{"compound": "(112)-oriented CoNi₆Ga surface", "space_group": "P4/mmm", "method": "DFT-r2SCAN", "E_vac − EF [eV]": 4.9}
{"compound": "Li4SrIn4Ge4", "space_group": "P-3m1", "system": "(10-12) surface", "method": "DFT-r2SCAN", "E_vac − EF [eV]": 3.6}
{"compound": "Mg3Co2Ru", "space_group": "P-3m1", "system": "(11-22) surface", "method": "DFT-r2SCAN", "E_vac − EF [eV]": 3.4}
{"compound": "(101)-oriented ThWN₃ surface", "space_group": "Pnma", "method": "DFT-r2SCAN", "E_vac − EF [eV]": 2.2}
{"compound": "NaInSb", "space_group": "P-3m1", "system": "(10-10) surface", "method": "r²SCAN+rVV10", "E_vac − EF [eV]": 3.2}
{"compound": "(041)-oriented Tc₂MnB surface", "space_group": "Cmcm", "method": "DFT-r2SCAN", "E_vac − EF [eV]": 4.4}
{"compound": "(061)-oriented LuFeGe₂ surface", "space_group": "Cmcm", "system": "spin polarisation off", "method": "DFT-PBEsol", "E_vac − EF [eV]": 4.4}
{"compound": "(102)-oriented Fe₅AlB₂ surface", "space_group": "I4/mcm", "method": "DFT-r2SCAN", "E_vac − EF [eV]": 4.5}
{"compound": "(210)-oriented MnFe₂B surface", "space_group": "Pnma", "method": "DFT-PBEsol", "E_vac − EF [eV]": 4.1}
{"compound": "Sb", "space_group": "R-3m", "system": "(0001) surface", "method": "r²SCAN+D4", "E_vac − EF [eV]": 4.1, "lab value": "Sb (rhombohedral, R-3m): work function = 4.55 eV"}
{"compound": "Co2BeGe", "space_group": "P-6m2", "system": "(11-21) surface", "method": "DFT-r2SCAN", "E_vac − EF [eV]": 4.7}
{"compound": "(010)-oriented TaFe₃ surface", "space_group": "Cmcm", "method": "DFT-r2SCAN", "E_vac − EF [eV]": 4.8}
{"compound": "(100)-oriented LiTaNb₂N₄ surface", "space_group": "Pnn2", "method": "DFT-r2SCAN", "E_vac − EF [eV]": 3.5}
{"compound": "(001)-oriented PtSnSe₃ surface", "space_group": "Pnma", "method": "r²SCAN+rVV10", "E_vac − EF [eV]": 4.5}
{"compound": "(001)-oriented Mn₇W₂N₉ surface", "space_group": "C2", "method": "DFT-r2SCAN", "E_vac − EF [eV]": 4.0}
{"compound": "(100)-oriented Zr₂Co₂In surface", "space_group": "P4/mbm", "method": "DFT-r2SCAN", "E_vac − EF [eV]": 3.7}